Computed values

| Crystal | Symmetry | Case | Functional | Remark | Formation energy E_f [eV] |
|---|---|---|---|---|---|
| BaAu2AlSn | P4/nmm | neutral tin-on-gold antisite (Sn_Au) (9-fold site), 30-atom cell, μi = μi(pure element) | PET-MAD-S 1.6 (machine-learned potential) | doubtful: a label or description may not fit the structure that was computed | 0.70 |
| Ba2Se3S | P1 | neutral selenium-site vacancy (V_Se) (site 3 of 3), 36-atom cell, μi = μi(pure element) | PBEsol | - | 0.73 |
| Y2Ir3Rh | R-3m | neutral iridium-site vacancy (V_Ir), 24-atom cell, μi = μi(pure element) | r2SCAN | - | 2.48 |
| CeMnSi | P4/nmm | neutral manganese-on-silicon antisite (Mn_Si), 24-atom cell, μi = μi(pure element) | HSE06 | doubtful: it includes the strain energy of another functional's geometry | 4.39 |
| Hf2Zr2NbS10 | P-3m1 | neutral sulfur-site vacancy (V_S) (site 3 of 5), 45-atom cell, μi = μi(pure element) | r²SCAN+SOC | doubtful: it includes the strain energy of another functional's geometry | 4.28 |
| Hf6ZrN7 | C2/m | neutral hydrogen interstitial (H_i), 42-atom cell, μi = μi(pure element) | PBEsol | doubtful: it relaxed to a cell whose proportions differ from the given one's by over 8% | 1.27 |
| TiRhCo4 | F-43m | neutral rhodium-on-titanium antisite (Rh_Ti), 24-atom cell, μi = μi(pure element) | MACE-MPA-0 (machine-learned potential) | - | 1.64 |
| La6In2O | Fm-3m | neutral indium-site vacancy (V_In), 36-atom cell, μi = μi(pure element) | PET-OMat-S (machine-learned potential) | - | 2.70 |
| La2RhNi3Si4 | P-4m2 | neutral oxygen interstitial (O_i), 30-atom cell, μi = μi(pure element) | HSE06 | doubtful: it includes the strain energy of another functional's geometry | -2.90 |
| In6AlSb7 | I-4m2 | neutral indium-site vacancy (V_In) (site 3 of 3), 28-atom cell, μi = μi(pure element) | AM05 | doubtful: it includes the strain energy of another functional's geometry | 2.63 |
| SrPdAg4 | F-43m | neutral silver-on-palladium antisite (Ag_Pd), 24-atom cell, μi = μi(pure element) | PET-OMAD-S (machine-learned potential) | - | 0.02 |
| Sr6PtBi2 | P-62m | neutral platinum-on-bismuth antisite (Pt_Bi), 27-atom cell, μi = μi(pure element) | r2SCAN | - | 1.09 |
| cabriite (Pd2CuSn) | - | neutral hydrogen interstitial (H_i), 32-atom cell, μi = μi(pure element) | MACE-MPA-0 (machine-learned potential) | - | -0.04 |
| Fr2MnCl4 | I4/mmm | neutral manganese-site vacancy (V_Mn), 28-atom cell, μi = μi(pure element) | r²SCAN+rVV10 | - | 4.12 |
| SrAl2Te4 | Cccm | neutral aluminum-on-tellurium antisite (Al_Te) (site 2 of 2), 28-atom cell, μi = μi(pure element) | MACE-MPA-0 (machine-learned potential) | - | 3.15 |
| Al5P4Sb | Cm | neutral aluminum-site vacancy (V_Al) (site 3 of 5), 50-atom cell, μi = μi(pure element) | MACE-MPA-0 (machine-learned potential) | - | 2.77 |
| Ca2AlGeAs | P-1 | neutral calcium-site vacancy (V_Ca) (8-fold site), 30-atom cell, μi = μi(pure element) | SCAN+rVV10 | doubtful: it includes the strain energy of another functional's geometry | 3.38 |
| Ga2AlAs3 | Cc | neutral native aluminum interstitial (Al_i), 48-atom cell, μi = μi(pure element) | r²SCAN+D3(BJ)-ATM | - | 3.41 |
| Cs4TlBi3 | Pmm2 | neutral thallium-site vacancy (V_Tl), 32-atom cell, μi = μi(pure element) | r2SCAN | - | 0.86 |
| Au5SiSb | P4/mmm | neutral Sb interstitial, 28-atom cell, from the pure elements | PBEsol | doubtful | 2.17 |
| V2HfTa2C5 | R3m | neutral carbon-site vacancy (v_C) (next to 6 Ta), 40-atom cell, μi = μi(pure element) | PET-OMat-S (machine-learned potential) | - | 0.46 |
| SrPtSb | P-6m2 | neutral hydrogen interstitial (H_i), 24-atom cell, μi = μi(pure element) | HSE06 | doubtful: it includes the strain energy of another functional's geometry | 0.20 |
| KCr3O8 | P-1 | neutral chromium-site vacancy (V_Cr) (6-fold site), 36-atom cell, μi = μi(pure element) | HSE06 | doubtful: two programs disagree under PBEsol | 10.54 |
| Au3Ag3In2 | P3m1 | neutral Ag-on-In antisite (next to 3 Ag and 6 In), 32-atom cell, from the pure elements | PBEsol | doubtful | -0.51 |
| Mg4IrPdGe2 | P-6m2 | neutral palladium-site vacancy (V_Pd), 32-atom cell, μi = μi(pure element) | r2SCAN | - | 2.79 |
| MgInBi | F-43m | neutral In interstitial, 24-atom cell, from the pure elements | PET-OMAD-S (machine-learned potential) | - | 0.36 |
| Ta3WMo2N4 | P4mm | neutral Mo vacancy (5-fold site), 40-atom cell, from the pure elements | PET-OMAD-S (machine-learned potential) | - | 0.78 |
| Ga4N3P | I-42m | neutral P vacancy, 32-atom cell, from the pure elements | PBEsol | - | 2.61 |
| Ta6WMo | I4/mmm | neutral molybdenum-on-tungsten antisite (Mo_W), 32-atom cell, μi = μi(pure element) | PBEsol | - | -0.21 |
| Ga6As5Sb | P3m1 | neutral arsenic-site vacancy (V_As) (site 1 of 5), 36-atom cell, μi = μi(pure element) | PBEsol | doubtful | 2.32 |
| Y4Sb3Bi | Pm-3m | neutral antimony-on-bismuth antisite (Sb_Bi), 32-atom cell, μi = μi(pure element) | AM05 | doubtful: it includes the strain energy of another functional's geometry | -0.50 |
| La2Pt4AuSn3 | P-4m2 | neutral tin-site vacancy (V_Sn) (5-fold site), 30-atom cell, μi = μi(pure element) | PBEsol | - | 2.35 |